| compound | space group | system | theory | remark | result |
|---|---|---|---|---|---|
| FeCo4Al3 | P4/mmm | (110) surface, 8.0 Å film | r2SCAN | doubtful | surface energy per unit area 2.40 J/m^2 |
| orthorhombic SrCaHgAs2(110) slab | Cmc2_1 | t_film = 12.7 Å | HSE12s | - | electron affinity 2.33 eV |
| MoN | P3m1 | Br substituting for N, 1 in 18 | r²SCAN+SOC | doubtful: it includes the strain energy of another functional's geometry | substitutional energy 6.32 eV |
| monoclinic In2GaAs2Sb | C2/m | - | PET-OMAD-S (machine-learned potential) | - | average volume per atom 22.8 A^3/atom |